DFT results

According to HSE06, the point defect Co_Cu in BaCu2O2 (I41/amd, #141) (1/12 substitution) has a theoretical widest gap near the Fermi level of 1.802 eV, a theoretical gap between filled and empty levels of 1.802 eV, a net spin moment of the cell of 2 μB and a largest spin moment on one atom of 1.997 μB.
According to HSE06, the MgHgTe2 (110) surface (I-42d, #122) (slab thickness = 6.8 Å) has an ionization potential of 5.77 eV.
According to GAM, the (110) surface of PdNi2Zn3 (P4/mmm) (5.9 Å film) has a work function of 4.33 eV.
At the HSE06 level, CaCuSn (P4/nmm, #129) shows a density of states within about 0.4 eV of the Fermi level of 0.392 states/eV per atom.